Compound & System & Functional & Remark & Result \\
\hline
CH$_{3}$O* adlayer on Si–Ti-terminated C54-TiSi$_{2}$(131) (cell axes a < b < c) & surface cell area 1.11 nm² & RPBE//rev-vdW-DF2 & not checked against measurements; the surface itself rearranges; at best metastable in rev-vdW-DF2; may be far too high, as forms that rebuild the surface were set aside & mean formation energy per adsorbate (12.7 per nm², against CH4(g), H2O(g) and H2(g)) 1.77 eV; mean formation energy per adsorbate (13.6 per nm², against CH4(g), H2O(g) and H2(g)) 2.02 eV \\
yttrium–silver neutral-atom pair in isolation & head-on impact, CM-frame energies, lowest electronic state obtained & scalar-relativistic MP2 & not checked against measurements & distance of closest approach (at 1 eV) 2.027 Å; distance of closest approach (at 3 eV) 1.902 Å; distance of closest approach (at 10 eV) 1.676 Å; distance of closest approach (at 100 eV) 1.152 Å; distance of closest approach (at 300 eV) 0.918 Å; distance of closest approach (at 1000 eV) 0.682 Å \\
gaseous N(CH3)3 & 10 Pa in N$_{2}$ diluent (100 Pa) & unimolecular rate theory on CCSD(T)//PBE0-D3(BJ) & the same calculation in ωB97M-V missed its lab check on main-group rates & log10 of an upper bound on the total one-step unimolecular decomposition rate in s⁻¹ (100 °C) -25.9; log10 of an upper bound on the total one-step unimolecular decomposition rate in s⁻¹ (200 °C) -16.3; log10 of an upper bound on the total one-step unimolecular decomposition rate in s⁻¹ (300 °C) -10.0; log10 of an upper bound on the total one-step unimolecular decomposition rate in s⁻¹ (400 °C) -5.7; temperature at which an upper bound on the total one-step unimolecular decomposition rate reaches 0.01 s⁻¹ 520 °C \\
InGaZnO$_{4}$ with an amorphous structure & O atom (bonded to 2 In and 1 Ga; 2.79 Å from the defect) at interstitial H (charge +1; as a hydroxyl; nearest metals In at 2.3 Å, Ga at 2.4 Å, In at 2.5 Å, Ga at 2.6 Å and Ga at 2.9 Å) & LAK on r2SCAN geometries & such values missed their lab check; a learned potential made the glass & quadrupole coupling C_Q of ¹⁷O 5.57 MHz \\
helium–neon neutral-atom pair in isolation & head-on impact, CM-frame energies, lowest electronic state obtained & scalar-relativistic PBE0 & the same calculation in r2SCAN missed its lab check on noble gases' repulsion below 80 eV & distance of closest approach (at 1000 eV) 0.139 Å; distance of closest approach (at 3000 eV) 0.0653 Å \\
gaseous IrClBr⁻ & anion of: bromochloroiridium & ωB97M-V//ωB97X-D3(BJ) & - & ground-state spin multiplicity 3 \\
Si(100)-(2×1) with the dangling bond of every dimer atom saturated by one Cl & C atom (in C2H4O; bonded to H, O and C, and to Si of the surface) of reacted MeCHO (inserted into a surface Si-Si bond), surface concentration Γ = 0.85 nm⁻² & r2SCAN ΔSCF on r2SCAN+rVV10 geometries & other products may be lower & core-level C 1s binding energy (from the vacuum level of the adsorbate-free surface, calibrated to one measured line) 290.93 eV \\
5-layer stack of BN in Ab Bc Ca Ac Ca stacking & anion positions in capital letters, lowest atomic plane first & rev-vdW-DF2 & not checked against measurements & spacing between the facing atomic planes of layers 1 and 2 (from the bottom) 3.272 Å; spacing between the facing atomic planes of layers 2 and 3 (from the bottom) 3.262 Å; spacing between the facing atomic planes of layers 3 and 4 (from the bottom) 3.275 Å; spacing between the facing atomic planes of layers 4 and 5 (from the bottom) 3.284 Å \\